Task: estimate the LDA result for Bi substituting for Se (site 3 of 5) in Pb2Sn4SSe5 (P1) (1 in 10).
Answer: substitution energy 1.51 eV

Q: What does r2SCAN give for a Pt substitutional on Si (PtSi) in strontium metasilicate (No. 221) (1 in 8)?
A: The substitution energy is 7.46 eV.

Task: estimate the MACE-MPA-0 (machine-learned potential) result for Ge substituting for Al in Ta2AuAl (P4/mmm) (1 in 8).
Answer: substitution energy 0.41 eV

Q: What does PBEsol give for Cl substituting for Se in Ag2ZnGeSe4 (I-4) (1 in 16)?
A: The substitution energy is 0.08 eV.

Task: estimate the SevenNet-0 (machine-learned potential) result for a Pt substitutional on Zn (PtZn) in zinc-blende ZnS (1 in 16).
Answer: substitution energy 1.48 eV

Task: estimate the r2SCAN+D3(BJ) result for a Sb substitutional on Bi (SbBi) in BiTeO₃I (No. 14) (1 in 4).
Answer: substitution energy 0.46 eV

Q: What does PET-OMat-S (machine-learned potential) give for a Co substitutional on Rh (CoRh) in RhCu₂ (No. 164) (1 in 9)?
A: The substitution energy is 0.13 eV.

Task: estimate the BEEF-vdW result for a Pb substitutional on Ag (PbAg) in silver gallium telluride (No. 115) (1 in 8).
Answer: substitution energy 0.52 eV

Q: What does LDA give for a S substitutional on P (SP) in Ga₄NP₂As (No. 115) (1 in 8) (remark: doubtful: it includes the strain energy of another functional's geometry)?
A: The substitution energy is -0.22 eV.

Task: estimate the r2SCAN+rVV10 result for Bi substituting for Sn (4-fold site) in Sn2GeSi3N8 (R3m) (1 in 4) (remark: doubtful: it includes the strain energy of another functional's geometry).
Answer: substitution energy 3.29 eV

Task: estimate the HSE06 result for a Ti substitutional on Si (TiSi) in orthorhombic beryllium silicon nitride (1 in 8).
Answer: substitution energy 0.54 eV

Q: What does MACE-MPA-0 (machine-learned potential) give for an Al substitutional on Ge (AlGe) (site 2 of 3) in Y₂Pt₃NiGe₄ (No. 21) (1 in 12)?
A: The substitution energy is -0.95 eV.

Q: What does HSE06 give for Sn substituting for Hf in Ti3Hf2C2N3 (R-3m) (1 in 8)?
A: The substitution energy is 6.45 eV.

Q: What does r2SCAN give for a Sn substitutional on Mg (SnMg) (13-fold site) in Mg₄CuIn (No. 15) (1 in 16)?
A: The substitution energy is 0.26 eV.

Q: What does AM05 give for Ir substituting for W in WO3 (P-421m) (1 in 8) (remark: doubtful: it includes the strain energy of another functional's geometry)?
A: The substitution energy is 7.36 eV.

Q: What does optB86b-vdW give for a Sn substitutional on Si (SnSi) (6-fold site) in Zr₁₀Si₇ (No. 162) (1 in 21) (remark: doubtful: it includes the strain energy of another functional's geometry)?
A: The substitution energy is 1.87 eV.

Task: estimate the HSE06 result for an Al substitutional on Co (AlCo) in Ta₄RhCo (No. 124) (1 in 4).
Answer: substitution energy 0.17 eV

Q: What does PET-OMat-S (machine-learned potential) give for an In substitutional on Zn (InZn) (next to 4 Ag and 8 Zn) in Ag₄Zn₅ (No. 139) (1 in 15)?
A: The substitution energy is 0.48 eV.

Task: estimate the PBEsol result for a Cd substitutional on Cu (CdCu) in infinite-layer CaCuO₂ (1 in 8).
Answer: substitution energy 0.42 eV

Q: What does LDA give for a Br substitutional on Cl (BrCl) (3-fold site) in NaAgCl₆ (No. 2) (1 in 24) (remark: doubtful: it includes the strain energy of another functional's geometry)?
A: The substitution energy is 0.09 eV.

Q: What does MS-B86bl give for a Ga substitutional on Sn (GaSn) in SiSn (No. 53) (1 in 16) (remark: doubtful: it includes the strain energy of another functional's geometry)?
A: The substitution energy is -0.43 eV.

Q: What does PBEsol give for a N substitutional on O (NO) in strontium lutetium oxide (No. 141) (1 in 16)?
A: The substitution energy is 5.52 eV.

Task: estimate the HSE06 result for a Re substitutional on Si (ReSi) in alpha-iron disilicide (1 in 16) (remark: doubtful: it includes the strain energy of another functional's geometry).
Answer: substitution energy 2.20 eV

Q: What does GAM give for a Zr substitutional on Ti (ZrTi) (next to 3 In, 8 Pd and 3 Ti) in Ti₂Pd₃In (No. 164) (1 in 12)?
A: The substitution energy is -0.30 eV.